Calculations on V_O + H near the interface of m-HfO2(001) on amorphous SiO2 (2.0 Å into the amorphous SiO2 from interface 1) with TASK (remark: one site in one model; shallow levels aren't counted; the passivant doesn't stay bonded at the defect; includes a wider rearrangement of the stack) yield a stable charge with the Fermi level at the VBM of monoclinic HfO2 of 3 e and a stable charge with the Fermi level at the CBM of monoclinic HfO2 of -1 e.